DFT results

* ZnMnCdTe₃ (Imm2): PBEsol net magnetic moment μ 0.83 μB/atom
* ZnNi₂Ge (Fm3̄m), at 6 GPa: PBE (remark: without LO-TO splitting) highest-frequency Γ mode without LO–TO splitting 222 cm⁻¹
* Mg₃SSe₂ (P3̄m1): r2SCAN volume per atom 19.4 A^3/atom
* Ge₂Si₃O₁₀ (C2): PBE (remark: doubtful: it relaxed to a cell whose proportions differ from the given one's by over 8%) electron effective mass m* 0.66 m0